DFT results

Crystal	Symmetry	Case	Theory	Remark	Result
hafnium tin nitride Hf$_2$SnN	P6$_3$/mmc, hexagonal	on the lattice of Ti2SnN	r²SCAN+SOC	-	DOS within ~0.2 eV of E$_F$ 0.333 states/eV per atom
magnesium yttrium carbide MgY$_3$C	Pm$\bar{3}$m, cubic	on the lattice of MgY3O	SCAN+rVV10	-	DOS within ~0.2 eV of E$_F$ 1.238 states/eV per atom
molybdenum gallium carbide Mo$_2$GaC	P$\bar{6}$m2, hexagonal	-	HSE06 hybrid DFT	-	DOS within ~0.2 eV of E$_F$ 0.378 states/eV per atom; average v$_F$ 5.383 10⁵ m/s; G$_H$ 149.5 GPa; polycrystalline Young's modulus (Hill) 371.4 GPa; C$_{11}$ 413.2 GPa; C$_{12}$ 185.6 GPa
gold germanide Au$_3$Ge	Pm$\bar{3}$m, cubic	-	LDA (VWN)	-	DOS within ~0.2 eV of E$_F$ 0.296 states/eV per atom
Nb4W	R-3m	-	DFT-LDA	-	DOS within ~0.2 eV of E$_F$ 1.085 states/eV per atom
Ag$_2$Cu$_2$InSn intermetallic	I4mm, tetragonal	on the lattice of Pd2Cu2InSn	vdW-DF2	-	DOS within ~0.2 eV of E$_F$ 0.381 states/eV per atom
MnRh2Al3	P4/mmm	+0.75% biaxial strain in the (001) plane	r2SCAN meta-GGA	-	DOS within ~0.2 eV of E$_F$ 0.275 states/eV per atom; spin polarisation of the electronic states near the Fermi level 13.35 %; maximum local spin moment 3.048 Bohr magnetons; ΔE vs. the undeformed cell 1.232 meV per atom; average of the two in-plane principal stresses (tension taken as positive) 1.697 GPa
iron copper nitride FeCuN	P4/nmm, tetragonal	at 12 GPa	r²SCAN-L	-	DOS within ~0.2 eV of E$_F$ 0.801 states/eV per atom; spin polarisation of the electronic states near the Fermi level -56.02 %; maximum local spin moment 1.808 Bohr magnetons
Ag$_4$Al$_3$ intermetallic	Immm, orthorhombic	-2% biaxial strain in the (001) plane	HISS	-	DOS within ~0.2 eV of E$_F$ 0.205 states/eV per atom; ΔE vs. the undeformed cell 6.502 meV per atom; average of the two in-plane principal stresses (tension taken as positive) -3.206 GPa
tantalum niobium tungsten phosphide TaNb$_2$WP$_4$	Pmm2, orthorhombic	-	HSE06 hybrid DFT	-	DOS within ~0.2 eV of E$_F$ 0.328 states/eV per atom
BaSrGa4	F-43m	-	r2SCAN meta-GGA	-	DOS within ~0.2 eV of E$_F$ 0.524 states/eV per atom; orientationally averaged unscreened plasma frequency 5.608 eV; ρ × λ (directional average) 12.34 10⁻¹⁶ Ω m²
Sc2Ru3Ga	Cmmm	on the lattice of Sc2Ru3Sn	HSE06 hybrid DFT	-	DOS within ~0.2 eV of E$_F$ 0.594 states/eV per atom
Hf3NbAl2	P-3m1	-	SCAN	-	DOS within ~0.2 eV of E$_F$ 0.839 states/eV per atom
NbRuIrCo	Pmmm	at 3 GPa	HSE06 hybrid DFT	-	DOS within ~0.2 eV of E$_F$ 0.461 states/eV per atom; average v$_F$ 6.014 10⁵ m/s
NbAg2Cu	P4/mmm	on the lattice of NbRu2Cu	r2SCAN meta-GGA	-	DOS within ~0.2 eV of E$_F$ 0.803 states/eV per atom; average v$_F$ 3.234 10⁵ m/s; spin polarisation of the electronic states near the Fermi level -35.58 %; maximum local spin moment 1.482 Bohr magnetons; orientationally averaged unscreened plasma frequency 4.809 eV; ħω_p,ab 4.791 eV
AuNi$_5$Sn$_2$ intermetallic	I4/mmm, tetragonal	-	HSE06 hybrid DFT	doubtful: the average over energy may be far from the value at the Fermi level itself, and can even change the other way	DOS within ~0.2 eV of E$_F$ 0.344 states/eV per atom
ZrPd$_2$ intermetallic	I4/mmm, tetragonal	on the lattice of TiPd2	DFT (PBEsol)	-	DOS within ~0.2 eV of E$_F$ 0.569 states/eV per atom
LaPdMnGe2	I-4m2	-	r2SCAN meta-GGA	-	DOS within ~0.2 eV of E$_F$ 0.313 states/eV per atom; spin polarisation of the electronic states near the Fermi level 12.40 %; maximum local spin moment 3.983 Bohr magnetons
Y2SnS	R-3m	-	DFT-LDA	-	DOS within ~0.2 eV of E$_F$ 0.578 states/eV per atom; average v$_F$ 4.468 10⁵ m/s; G$_H$ 27.44 GPa; polycrystalline Young's modulus (Hill) 74.41 GPa; C$_{11}$ 115.7 GPa; C$_{12}$ 54.60 GPa
TaNiGe	P-6m2	-	WC	-	DOS within ~0.2 eV of E$_F$ 0.661 states/eV per atom; average v$_F$ 2.242 10⁵ m/s
Ta$_2$SiB	P6$_3$/mmc, hexagonal	-	HSE06 hybrid DFT	-	DOS within ~0.2 eV of E$_F$ 0.343 states/eV per atom
mercury(II) sulfide	Fm$\bar{3}$m, cubic	on the lattice of PbS	DFT (PBEsol)	-	DOS within ~0.2 eV of E$_F$ 0.628 states/eV per atom; average v$_F$ 4.409 10⁵ m/s
SnSi$_2$Ge$_3$	P3m1, trigonal	-	DFT (PBEsol)	-	DOS within ~0.2 eV of E$_F$ 0.089 states/eV per atom; G$_H$ 41.52 GPa; polycrystalline Young's modulus (Hill) 103.5 GPa; C$_{11}$ 125.3 GPa; C$_{12}$ 42.74 GPa; C$_{13}$ 33.04 GPa
TaWN2	Pmn21	-	r2SCAN meta-GGA	-	DOS within ~0.2 eV of E$_F$ 0.473 states/eV per atom
lead titanium niobium oxide Pb$_2$TiNbO$_6$	P4/mmm, tetragonal	-1% biaxial strain in the (001) plane	HSE06 hybrid DFT	-	DOS within ~0.2 eV of E$_F$ 0.199 states/eV per atom; ΔE vs. the undeformed cell 3.164 meV per atom; average of the two in-plane principal stresses (tension taken as positive) -3.990 GPa
lithium silver boride Li$_6$Ag$_2$B	Fm$\bar{3}$m, cubic	-	optB86b-vdW	-	DOS within ~0.2 eV of E$_F$ 0.416 states/eV per atom
TaPd$_2$ intermetallic	Immm, orthorhombic	-	r2SCAN meta-GGA	-	DOS within ~0.2 eV of E$_F$ 0.557 states/eV per atom; average v$_F$ 5.415 10⁵ m/s; orientationally averaged unscreened plasma frequency 5.552 eV; ρ × λ (directional average) 9.601 10⁻¹⁶ Ω m²
PbZn$_4$SeTe$_4$	I4/mmm, tetragonal	-	r2SCAN meta-GGA	-	DOS within ~0.2 eV of E$_F$ 0.362 states/eV per atom
dititanium monoxide	Pnnm, orthorhombic	on the lattice of Zr2O	r²SCAN+SOC	-	DOS within ~0.2 eV of E$_F$ 0.589 states/eV per atom
scandium zirconium nitride ScZrN	P3m1, trigonal	-	optB88-vdW	-	DOS within ~0.2 eV of E$_F$ 0.718 states/eV per atom; average v$_F$ 2.389 10⁵ m/s; orientationally averaged unscreened plasma frequency 2.767 eV; ħω_p,ab 3.017 eV; ħω_p,c 2.183 eV; ρ × λ (directional average) 20.01 10⁻¹⁶ Ω m²
Ca$_2$RhPt$_3$ intermetallic	R$\bar{3}$m, rhombohedral	-	AM05	-	DOS within ~0.2 eV of E$_F$ 0.405 states/eV per atom
Nb4InZnC2	P-6m2	-	r2SCAN meta-GGA	-	DOS within ~0.2 eV of E$_F$ 0.385 states/eV per atom